Al2BN3, free-standing 2D crystal by HSE06@PBE → E_vac − E_VBM 6.19 eV
cubic ScF3 by GGA-PBE (remark: doubtful) → directional harmonic mean hole mass ⟨1/mh*⟩⁻¹ 3.442 mₑ